Calculated properties

compound & symmetry & functional & result \\
\hline
CrB-type yttrium monosilicide & - & r2SCAN & shear elastic modulus 70 GPa; elastic modulus (E) 168 GPa \\
Pd$_3$Te & #82 & r2SCAN+rVV10 & magnetization M 0.00 Bohr magnetons per atom \\